DFT results

free-standing slab model of the anatase (I41/amd) TiO2 (101) surface containing 6 cation layers, 2×1 lateral cell (39 Å²), no adsorbates, 1 substitutional Ge at Ti sites, dopants in the film centre by r2SCAN+rVV10 (remark: not checked against measurements) → mean effective coordination number of Ge 6.0, mean bond length of Ge 1.891 Å, mean Bader charge of Ge 2.57 e, mean change in the bond vectors far from the dopants 0.01 Å